Calculated properties

Calculations on the solution-phase oxidation by HO2⁻ of the Si–Si linkage in SiH(SiH3)2–SiH3 (a cluster mimicking silicon, with water as solvent) (1 explicit waters beyond the reactants, c(etchant) = 1 mol/L, multistep oxidation) with ωB97M-V/C-PCM//B3LYP-D4 (remark: this method missed its lab check; with so few waters the barrier may be far off) yield an overall free-energy barrier ΔG‡ (25 °C, largest climb from the reactants or any earlier minimum) of 21.4 kJ/mol and a log10 of the reaction rate per bond in 1/s from the Eyring equation at 25 °C with 1 M etchant of 9.0. Calculations on magnesium at the aluminum position complexed with hydrogen at an interstitial site in α-Al2O3 (R-3c) (M_tot = 2 μ_B at q = +2, M_tot = 1 μ_B at q = +1) with HSE06 + one-dimensional multiphonon theory (remark: it has rearranged away from the named sites; one charge is never the lowest (negative U); such values missed their lab check badly, and real capture can be far faster) yield a direct multiphonon-emission cross section for valence-band hole capture at 300 K, q = +1 of 3.2e-19 cm², a direct multiphonon-emission cross section for valence-band hole capture at 150 K, q = +1 of 2.6e-20 cm², a direct multiphonon-emission cross section for valence-band hole capture at 450 K, q = +1 of 1.4e-18 cm², a hole trapping coefficient at 300 K via direct multiphonon emission, trap charge state +1 prior to capture of 2.6e-12 cm³/s and a thermal activation energy of σp near 300 K, hole capture by the defect in charge state +1 of 0.10 eV. Calculations on 2H-MoS2 (P63/mmc) with As on 1.56% of the S sites (5.8×10²⁰ cm⁻³) (bulk layered crystal, periodic array of neutral dopants, at the undoped r2SCAN+rVV10 lattice, no spin-orbit coupling) with HSE06 on r2SCAN+rVV10 geometries (remark: this method missed its lab check) yield a conductivity effective mass along c for the undoped host with rigid bands at the same hole concentration of 1.02 m₀ and a hole optical effective mass perpendicular to c from the rigid bands of the pristine host at equal carrier density of 0.711 m₀. With HSE06 on r2SCAN+rVV10 geometries, we obtain for antipolar orthorhombic (Pbca) HfO2 with Y on 12.5% of the cation sites and compensating vacancies on 3.12% of the O sites (clamped to the polar phase's (111) plane at 0% biaxial strain, in its own lowest orientation, one quasi-random Hf28Y4O62 cell) (remark: not checked against measurements) a calculated energy gap (counting any defect levels) of 5.50 eV. Calculations on an O atom (bonded to 2 In and 1 Zn; 2.75 Å from the defect) at interstitial H (charge -1; as H on metal; nearest metals Zn at 1.7 Å, In at 1.8 Å, In at 2.8 Å, In at 2.8 Å and Ga at 3.4 Å) in amorphous 3:1:2 indium-gallium-zinc oxide with LAK on r2SCAN geometries (remark: such values missed their lab check; a learned potential made the glass; usually not the lowest form at this charge) yield an oxygen-17 quadrupolar coupling C_Q of 4.07 MHz. With ωB97M-V//r2SCAN+rVV10, we obtain for the ligand transfer F* + CH3COOH → CH3COO* + HF, which hands CH3COO to a top Hf atom (originally bonded to 5 F and 3 O) on fluorinated monoclinic HfO2(-111), with 18.3 F per nm² (1.31 nm² cell) (remark: not checked against measurements; the starting site has a lower form; the surface is metastable, as it has a lower form) a reactant adsorption energy before reaction (negative means binding) of -1.49 eV. Calculations on the reaction RuCp2* + O* → Ru(cyclo[CCHCHCHCH])(Cp)* + OH* on Ru(10-15) precovered with 8.9 O per nm² (1.69 nm² cell) with harmonic transition-state theory on rev-vdW-DF2 (remark: this method missed its lab check on clean surfaces' barriers; the layer rearranges into a higher form than its reference, and a lower one may exist; an adsorbate's ring lies on the surface, and has nearly left its metal; the layer rearranges into a lower form than its reference; the layer has a lower arrangement that the search missed; the barrier may be far too high, as the path may not begin at the reactant's lowest pose; the search may have missed a lower arrangement of the layer; may be too fast, as any rise to the separated fragments isn't counted) yield a 200 °C forward rate constant per site at unit coverages, log10(k/s⁻¹) of -2.5, a 300 °C forward rate constant per site at unit coverages, log10(k/s⁻¹) of 0.2 and a 400 °C forward rate constant per site at unit coverages, log10(k/s⁻¹) of 2.0. Calculations on the transition state of the gas-phase ligand exchange InCl3 + GeH4 → InHCl2 + GeH3Cl (singlet path) with ωB97X-D3(BJ) yield a modulus of the imaginary frequency ω‡ of 347 cm-1, an In–Ge bond length (additional bond between the reactants) of 3.18 angstrom, a MBO of the extra In–Ge bond between the two reactants of 0.18 and a Σq_Hirshfeld (atoms of reactant 1) of -0.14 e. Calculations on Ir_Pd in the outermost atomic layer of Pd(111) with r2SCAN+rVV10 on rescaled rev-vdW-DF2 geometries (remark: the same calculation in rev-vdW-DF2 missed its lab check on pure metals) yield a formation energy of substitutional Ir on the Pd site (referenced to the elemental solids) of 0.86 eV and a solute segregation energy (zero at the corresponding site 4.5 Å deep, negative where this site is more stable) of 0.45 eV. Calculations on the reaction W(C6H6)2(g) + 6 HCHO(g) → W(s) + 6 C2H2(g) + 6 CO(g) + 6 H2(g) with optB88-vdW//rev-vdW-DF2 (remark: this method missed its lab check, putting depositions too far uphill) yield an E_elec(products) − E_elec(reactants) of 13.63 eV, a Gibbs free energy change at 200 °C for gaseous reactants and products each at 1 bar of 4.26 eV, a Gibbs free energy change at 300 °C for gaseous reactants and products each at 1 bar of 2.63 eV and a Gibbs free energy change at 400 °C for gaseous reactants and products each at 1 bar of 0.98 eV. With harmonic transition-state theory on optB88-vdW//rev-vdW-DF2, we obtain for the reaction Al(C2H5)3* → Al(C2H5)2* + C2H5* on Al-terminated γ-TiAl(110) precovered with 8.8 CH3 per nm² (1.37 nm² cell) (remark: the same calculation in rev-vdW-DF2 missed its lab check on clean surfaces' barriers; the surface itself rearranges; the layer has a lower arrangement that the search missed; the search may have missed a lower arrangement of the layer; may include a further rebuilding of the surface; the layer is metastable; may be too fast, as any rise to the separated fragments isn't counted) a log10 of the forward rate constant in s⁻¹ at 200 °C of -7.7, a log10 of the forward rate constant in s⁻¹ at 300 °C of -4.5 and a log10 of the forward rate constant in s⁻¹ at 400 °C of -2.3. With HSE06 on r2SCAN geometries, we obtain for Cu substituting for Si at the C-core basal-plane 90° Shockley partial in SiC (P63mc) (4H polytype, Burgers vector 1/3⟨1-100⟩, line along ⟨11-20⟩, glide plane (0001), core structure: glide set, with the single-period reconstruction, one defect per 12.3 Å of line) (remark: not checked against measurements) a most stable charge state at the dislocation core with the Fermi level at mid-gap of 0.00 e, a stable q (bulk site, EF − EV = Eg/2) of -1 e, an ε(+1/0) − E_VBM,bulk at the core of 0.80 eV, an ε(0/-1) − E_VBM,bulk at the core of 1.64 eV, an ε(-1/-2) − E_VBM,bulk at the core of 2.07 eV and a Fermi level above the bulk VBM at which the defect in the bulk changes between charge states +1 and 0 of 0.05 eV. Calculations on a Zn atom (bonded to 3 O; to 4 O without the defect; 1.91 Å from the defect) at an O vacancy (charge 0; the missing O was bonded to 1 Ga and 3 Zn; nearest metals Ga at 1.6 Å, Zn at 1.7 Å, Zn at 1.9 Å, Zn at 2.4 Å and Zn at 3.4 Å) in amorphous In-Ga-Zn oxide (In:Ga:Zn = 2:1:3) with r²SCAN (remark: such values missed their lab check; a learned potential made the glass) yield a zinc-67 quadrupolar coupling C_Q of 17.5 MHz and an electric-field-gradient (EFG) asymmetry η of 0.19. With ωB97M-V//r2SCAN+rVV10, we obtain for the reaction O-Mn(iPr-amd)* + NH3 → O-Mn(NH2)* + HiPr-amd (co-reactant's ligand exchange; following O-H* + Mn(iPr-amd)2 → O-Mn(iPr-amd)* + HiPr-amd; the grafted Mn is bonded to one O and one OH of the surface; iPr-amd = N,N'-diisopropylacetamidinato) on SiO2(101) surface (α-cristobalite) bearing 4.9 OH/nm² as single silanols (periodic surface cell, 1.63 nm²) (remark: r2SCAN+rVV10 missed its lab check on barriers; a barrierless path may exist) a forward reaction barrier from the adsorbed state of 1.01 eV, a saddle-point energy relative to the separated reactants of 0.14 eV and a reverse barrier from the adsorbed products of 0.11 eV. Calculations on randomly placed Al vacancies in Cu2Al3 (P-3m1) (6.0 per 100 lattice sites, or 10% of the Al sites) with PBEsol yield a typical spacing from one copper atom to the closest other copper atom of 2.68 angstrom, a typical nearest-neighbor distance from Cu to Al of 2.43 angstrom and a typical spacing from one aluminum atom to the closest other aluminum atom of 2.76 angstrom. Calculations on a free pair of neutral lanthanum and lead atoms (zero of energy at infinitely separated atoms, lowest electronic state obtained) with scalar-relativistic CCSD(T) (remark: not checked against measurements; lacks spin-orbit coupling, which matters here) yield a V(r = 1.2 Å) of 169.2 eV, a V(r = 1.3 Å) of 115.8 eV, a V(r = 1.4 Å) of 80.28 eV, a V(r = 1.5 Å) of 55.96 eV, a V(r = 1.6 Å) of 38.97 eV and a V(r = 1.8 Å) of 18.13 eV. Calculations on NaCl-type Al0.67Sc0.33N with 8.33% Zn and 8.33% Si substitution on the cation sublattice (fully relaxed, single Al24Sc16Si4Zn4N48 SQS) with r²SCAN (remark: not checked against measurements) yield a lattice parameter a of 4.231 angstrom. With r2SCAN ΔSCF on r2SCAN+rVV10 geometries, we obtain for an N atom (bonded to 2 C and Ti; one of 2 alike) of intact adsorbed Ti(NMe2)4 on bare GaAs(110) (coverage 0.74 per nm²) (remark: not checked against measurements) a N 1s CLS vs. N bonded to 2 C and Ti in gaseous tetrakis(dimethylamido)titanium(IV) of 0.46 eV, an initial-state part of the N 1s shift (relative to N bonded to 2 C and Ti in gaseous Ti(NMe2)4) of 2.00 eV and a final-state (screening) part of the N 1s shift (relative to N bonded to 2 C and Ti in gaseous Ti(NMe2)4) of -1.54 eV. With harmonic transition-state theory on RPBE//rev-vdW-DF2, we obtain for the reaction Ni(iPr-amd)2* → Ni(iPr-amd)* + iPr-amd* on Al/Ni-terminated NiAl(110) precovered with 21.9 Ni per nm² (1.64 nm² cell, iPr-amd: N,N'-diisopropylacetamidinate) (remark: may include the slab's own magnetism; the barrier may be far too high, as the path may not begin at the reactant's lowest pose; the surface itself rearranges; the program warned about an electronic state; may be too fast, as any rise to the separated fragments isn't counted) a log10 of the forward rate constant in s⁻¹ at 200 °C of 7.2, a log10 of the forward rate constant in s⁻¹ at 300 °C of 8.0 and a log10 of the forward rate constant in s⁻¹ at 400 °C of 8.7. With r2SCAN ΔSCF on r2SCAN+rVV10 geometries, we obtain for a surface Zn atom (bonded to 3 O, and to Cl of the adsorbate; 1.3 Å below the adsorbate-free surface's top heavy atom) beside intact adsorbed AlCl3 on hydroxylated wurtzite ZnO(0001), with 5.6 bridging OH per nm² (coverage 0.92 per nm²) (remark: its lab check passed, but had no case like this; the slab has an unscreened polarization field; partly dissociated, with a bond stretched by over 18%; the slab's own field lowers the top's lines by roughly 0.2 eV against the substrate's; at best metastable, as a reacted form is lower; a bond of the surface opens) a Zn 2p3/2 BE shift from the substrate signal of 0.54 eV and a Zn 2p3/2 BE shift from the substrate line (initial-state part only) of 0.46 eV. Calculations on the bimolecular gas-phase insertion step SiHCl + AlF3 → Al(SiHClF)F2 with PBE0-D3(BJ)//ωB97X-D3(BJ) yield an enthalpy change from reactants to products at 298 K of -164.1 kJ/mol. Calculations on wurtzite GaN alloyed with Mg and Si at 8.33% and 8.33% of the cation sites, respectively ((0001) thin film, -2% epitaxial strain, one Ga40Mg4Si4N48 SQS supercell, lowest unconstrained path found for ferroelectric switching of 48 f.u.) with HSE06 on r2SCAN+rVV10 geometries (remark: not checked against measurements) yield a ferroelectric switching barrier of 104.9 meV per formula unit. With r2SCAN+rVV10//rev-vdW-DF2, we obtain for HCHO(ads) → CH2(ads) + O(ads) on Mo(110) at a (CH3)3CN precoverage of 2.9 nm⁻² (cell cross-section 1.75 nm^2) (remark: the same calculation in rev-vdW-DF2 missed its lab check on clean surfaces' barriers; the clean surface's cell may differ in width) a change in transition-state energy from the clean surface, with both energies relative to the gas of 0.28 eV. With ωB97X-D3(BJ), we obtain for gaseous Mg(NH2)(NHtBu) (name: amido(tert-butylamido)magnesium) a length of the shortest bond between central Mg and ligand N of 1.892 angstrom, a longest Mg–N distance from the central atom to a ligand of 1.897 angstrom and a N–Mg–N angle of 178 °. With PBEsol on rescaled r2SCAN geometries, we obtain for phosphorus at an interstitial site in HfN (Fm-3m) (ground-state configuration, P kicks out N and occupies its site, 1 N neighbours, host N off lattice sites, μ_P from P2(g)) (remark: not checked against measurements; the small cell strains the interstitial, raising its energy) a solution energy without ZPE correction of 5.22 eV and a solution energy including r2SCAN zero-point energy of 5.29 eV. With RPBE on rescaled r2SCAN geometries, we obtain for nitrogen trapped by the carbon vacancy in W2C (P-31m) (lowest-energy C site, N with 6 W neighbours, incl. vacancy formation energy, N from NH3 with H2 as by-product, μ(C) from elemental C) (remark: not checked against measurements) a solution energy without ZPE correction of 1.23 eV and a solution energy including r2SCAN zero-point energy of 0.82 eV. Calculations on a Ga atom (bonded to 5 O; 3.61 Å from the defect) at interstitial H (charge -1; as H on metal; nearest metals Ga at 1.6 Å, Ga at 2.3 Å, Ga at 2.6 Å, Ga at 3.0 Å and Ga at 3.2 Å) in amorphous Ga-Zn oxide (Ga:Zn = 5:1) with r²SCAN (remark: not checked against measurements; a learned potential made the glass; usually not the lowest form at this charge; without the cell's charged background, about 0.2 eV higher per unit of positive charge; with the core hole its sign may differ) yield an initial-state Ga 1s core-level binding energy shift relative to the Ga average in the defect-free film of -0.01 eV and an initial-state Ga 1s core-level binding energy shift relative to the same atom in the defect-free structure of -0.14 eV. With r2SCAN+rVV10, we obtain for a C atom (bonded to 3 H and Al; C-Al 1.94 Å) of intact adsorbed AlHMe2 on pristine iridium (111) substrate (θ = 0.98 nm⁻²) (remark: at best metastable, as a reacted form is lower) a shortest C-H bond distance of 1.09 angstrom, a length of the longest carbon–hydrogen bond of 1.10 angstrom and a vertical offset Δz from the highest non-H atom of the pre-adsorption surface of 3.7 angstrom. Calculations on an In atom (bonded to 5 O at 2.05 to 2.37 Å) (the higher in coupling of 2 such) in amorphous In-Ga-O with In:Ga = 1:1 (pristine structure from quench run 8) with HSE06 on r2SCAN geometries (remark: such values missed their lab check, which had only other elements; a learned potential made the glass) yield a QCC C_Q for In-115 of 356 MHz. Calculations on interstitial As in wurtzite BeO (P63mc) (charge +3, no free-carrier scattering, 1e20 defects/cm³) with PBEsol (partly with r2SCAN force constants) + T-matrix and Boltzmann transport (remark: the same calculation in r2SCAN missed its lab check on dopants that give free carriers; the defect's scattering is probably a little low) yield an average rate of phonon scattering by defects at 3 THz of 26 ns⁻¹, an average rate of phonon scattering by defects at 4 THz of 520 ns⁻¹, an average rate of phonon scattering by defects at 6 THz of 170 ns⁻¹, an average rate of phonon scattering by defects at 8 THz of 250 ns⁻¹, an average rate of phonon scattering by defects at 12 THz of 260 ns⁻¹ and an average rate of phonon scattering by defects at 16 THz of 300 ns⁻¹. With r²SCAN, we obtain for interstitial H in cubic BAs (F-43m) (charge 0, C3v symmetry, local vibrational mode: the 4th highest of 4, a bend or wag of H across its bond to B, 2-fold degenerate, in a phonon gap) (remark: its lab check passed, but had no case like this) a harmonic frequency shift on replacing the defect's hydrogen with deuterium of -136.7 cm-1 and a ν(H)/ν(D) (harmonic, H → D at the defect) of 1.304. With rev-vdW-DF2, we obtain for F diffusion into the Si-terminated PtSi(011) surface (lattice parameters ordered b < a < c, 1.3 atoms nm⁻² F, F moving from its lowest-energy site at 0–2.37 Å depth to its lowest-energy site at 2.37–4.73 Å depth) (remark: not checked against measurements) an overall energy barrier without zero-point correction of 1.81 eV, a zero-point energy (ZPE) contribution to the activation barrier of -0.01 eV and a rate prefactor ν at 300 °C of 4.5e+12 s⁻¹.